Computed values

Na2MgAl10O16F2 (P3m1) was studied in r²SCAN, where its dominant facet family's share of the equilibrium crystal shape (ECS) area equals 66 % and its equilibrium crystal shape (ECS) elongation equals 1.
NiBi (nickel bismuthide) (Cmcm, #63) was studied in LDA, where its mean atomic volume equals 17.7 A^3/atom.
Hf₂Nb₃Si₄ (Pnma, #62) was studied in r²SCAN, where its mean atomic volume equals 16.4 A^3/atom.
Within HSE06+D3, WBS4 (P1) is found to have a calculated minimum vertical gap between the valence and conduction bands of 1.85 eV, a calculated SOC-corrected band gap of 1.78 eV, a mass per unit volume of 4.57 g/cm3 and an E_hull (compound itself excluded from the hull) of 31 meV/atom.